Calculated properties

formula, space group, system, theory, remark, result
gaseous Sn(dmae)2, -, name: bis(2-dimethylaminoethoxo)tin, ωB97M-V//ωB97X-D3(BJ), -, root-mean-square radius of the orbital emptied on vertical ionisation 2.2 Å
"ClF3 on unpassivated, bare Pt(111)", -, "coverage 0.94 per nm², reacted: split into FCl (on Pt) and 2 × F (on Pt), 2 Cl-F bonds opened", r²SCAN+rVV10, this method missed its lab check; other products may be lower, reactive adsorption energy relative to the gas-phase molecule (negative = exothermic) -3.50 eV
interstitial H near the interface of HfO2/SiO2 on Si(001), -, "0.5 Å into the amorphous SiO2 from interface 4, the lower (001) face of Si against SiO2, bonded to 1 O at charge +1, bonded to 1 Si at charge -1", r2SCAN, one site in one model; its depth differs with its charge; the same calculation in HSE06 missed its lab check, defect level (+1/-1) above E_V of silicon 0.17 eV
hydroxylated monoclinic HfO2 (-111) with terminal and bridging OH densities of 2.3 and 2.3 nm⁻² respectively, -, "reaction O-H* + ZrI4 → O-ZrI3* + HI (first ligand exchange), simulation cell of area 1.31 nm²", HSE06-D3(BJ)//r²SCAN+rVV10, other bonds change too, "theoretical gap between the highest occupied and lowest unoccupied levels of the reacted thin slab (surface states included, any gaseous product removed) 3.78 eV; slab HOMO energy vs. vacuum after reaction (any gas-phase product removed) -7.14 eV; slab ε_LUMO referenced to the vacuum level (after the step, any evolved gas removed) -3.37 eV"
"bare Ge(100), with buckled dimers (p(2×2))", -, "N atom (in H3N2; bonded to 2 H and N, and to Ge of the surface) of the adsorbed product of the step N2H4 → NHNH2* + H* (N2H4 dissociates at a bond to H), coverage 0.78 per nm²", r²SCAN on r²SCAN+rVV10 geometries, the product may have lower forms, "initial-state Bader charge of N (no core hole) -0.86 e; final-state Bader charge of N, including the core-hole charge -0.98 e; Bader electron gain ΔN of the adsorbate in response to core ionization (overestimates the transferred charge) 0.39"
ferroelectric LiTaO3, R3c, "iron dopant on a tantalum site, at the chemical-potential limit giving the lowest formation energy, Δμ(Fe) = -2.65 eV, Δμ(Ta) = -8.51 eV (elemental references)", r²SCAN with HSE06 band edges, not checked against measurements, charge-state -3 formation energy (E_F at the VB maximum) 10.88 eV; formation energy (E_F = E_g/2) 1.01 eV
HfZrO4, Pc, "Sr on Hf's site next to interstitial H, polar orthorhombic phase, Hf and Zr in alternate (001) planes, charge 0, spin 1/2, about C1 symmetry, nucleus: Zr with 7 O at 2.02 to 2.29 Å, 4.02 Å from the atom with the most spin", r²SCAN on HSE06 geometries, this charge is never the stable one, quadrupolar coupling constant of ⁹¹Zr 24.4 MHz; net unpaired spin inside the atomic Voronoi polyhedron 0.009 electrons
"HfO2:(La,V) in the polar Pca2₁ phase, on 9.38% and 9.38% of cation sites respectively", -, "fully relaxed (zero stress), one Hf26La3V3O64 SQS realization, single ferroelectric domain, Voigt axes 1 ∥ long lattice vector and 3 ∥ P counted from fluorite", PBEsol, not checked against measurements; the polar phase is strongly distorted, elastic tensor component C44 62 GPa; elastic tensor component C55 30 GPa; elastic tensor component C66 65 GPa
low quartz (SiO2), -, "rhenium dopant on a silicon site, charge +1, spin 1, about C2 symmetry, nucleus: Si with 4 O at 1.59 to 1.66 Å, 3.24 Å from the atom with the most spin, mean of 2 alike", DD-PBE0 on HSE06 geometries, -, net unpaired spin inside the atomic Voronoi polyhedron 0.007 electrons
O-site N near the a-Al2O3/a-In3GaZn2O8 interface, -, "6.9 Å from interface 1 in a-In3GaZn2O8, coordinated by 1 Ga, 1 In and 2 Zn", HSE06, one site in one model; a metastable level; the glass itself may hold the carrier; includes a wider rearrangement of the stack; not converged with the cell's size; this method missed its lab check, "E(+3/+2) − E_V, with E_V of amorphous In3GaZn2O8 1.85 eV; E_C − E_t (+3/+2, a-In3GaZn2O8) 0.41 eV; E(+3/+2) − E_V, with E_V of amorphous Al2O3 1.73 eV; E_C − E_t (+3/+2, a-Al2O3) 3.71 eV; E(+2/+1) − E_V, with E_V of amorphous In3GaZn2O8 1.94 eV; E_C − E_t (+2/+1, a-In3GaZn2O8) 0.32 eV"
Ni, Fm-3m, "kink in the close-packed A ledge with a square microfacet on the (111) surface plane, unreconstructed kinked (659) surface with 8.1 Å terraces and a kink every 8.6 Å, mean over Ni sites with CN = 10 (r_cut = 2.94 Å)", PBEsol, -, outward relaxation perpendicular to the vicinal surface relative to the bulk-terminated position 0.05 Å; mean bond strain with respect to the bulk crystal 0.0 %; centre of gravity of the occupied d states referenced to the Fermi energy -1.88 eV; atomic magnetic moment 0.66 Bohr magnetons
MeCp adsorbed on Ir(100), -, -, r²SCAN+rVV10//rev-vdW-DF2, the same calculation in rev-vdW-DF2 missed its lab check, formation energy referenced to gas-phase CH4 and H2 3.74 eV